First-principles data

crystal & space group & system & theory & result \\
\hline
Ca2HgI4 & R-3m & sheet, 2 layers & rVV10 & cleavage energy 0.24 J/m2 \\
Ti4Fe2As3 & - & (010) film, about 11 Å thick ({10-10} on the underlying hexagonal axes), with Nb for the outermost Ti & DFT (PBEsol) & mean distance to the nearest neighbour 2.460 Å; height between the outermost atoms 9.760 Å; distance from a replaced site to the nearest atom of the rest of the film 2.662 Å \\
Ag2Zn8Ga & C2/m & (100) surface, 20.1 Å film & PET-OMat-S (machine-learned potential) & surface energy 0.84 J/m2 \\
Cd2MgS2Se & Cm, No. 8 & - & r2SCAN meta-GGA & volume 25.6 Å³/atom \\